Computed values

crystal & space group & system & method & electron affinity χ [eV] \\
\hline
indium(II) sulfide (InS) & C2/m & two-dimensional structure, 3 layers & PBE+D3(BJ) & 4.0 \\